First-principles data

We ran PBEsol on CsAuBr2Cl in Cm (+1% biaxial strain in the (100) plane) and found that its hole effective mass (harmonic mean over directions) is 0.126 m0, its ΔE vs. the undeformed cell is 0.462 meV per atom and its average in-plane normal stress (+ tensile, − compressive) is 0.284 GPa.
When YAlN2 in R-3m is calculated with PBEsol (remark: doubtful: the gap is so narrow that the bands may be inverted), the hole effective mass (harmonic mean over directions) is 0.390 m0.
When CaNb2O6 in P42/mnm is calculated with r²SCAN, the hole effective mass (harmonic mean over directions) is 2.395 m0.
When a two-dimensional (2D) nanosheet of Sc2Te3 (uniaxially strained by +2% along a shortest lattice vector) is calculated with PBEsol, the hole effective mass (harmonic mean over directions) is 0.153 m0, the ΔE vs. the undeformed cell is 1.953 meV per atom and the 2D uniaxial stress σ (positive in tension) is 1.249 N/m.
When Ga5AlAs6 in R3 is calculated with PBE+D4, the hole effective mass (harmonic mean over directions) is 0.075 m0.
We ran rev-vdW-DF2 on In2PCl in P-6m2 and found that its hole effective mass (harmonic mean over directions) is 1.329 m0.
In the lab, unstrained SiC (phase not stated) shows a hole mass of 1 m_e (mean value). We ran PBEsol on 21R-SiC in R3m ([0001], [1-100] shear strain component = +4.5%) and found that its hole effective mass (harmonic mean over directions) is 0.583 m0, its ΔE vs. the undeformed cell is 10.50 meV per atom and its shear stress is 7.217 GPa.
We ran PBE on Mg5Se4Te in I-4m2 and found that its hole effective mass (harmonic mean over directions) is 0.714 m0.
We ran GLLB-SC on Ga5Al3N8 in Cm and found that its hole effective mass (harmonic mean over directions) is 0.600 m0.
We ran PBE on SiGe5N8 in I-4 (under biaxial strain of +1.5% in the (001) plane, other dimensions fixed) (remark: doubtful) and found that its hole effective mass (harmonic mean over directions) is 1.511 m0.
When HfGe5N8 in I-4 is calculated with r²SCAN, the hole effective mass (harmonic mean over directions) is 1.087 m0.
When ReO3-type WO3 is calculated with vdW-DF-cx (remark: doubtful), the hole effective mass (harmonic mean over directions) is 1.633 m0.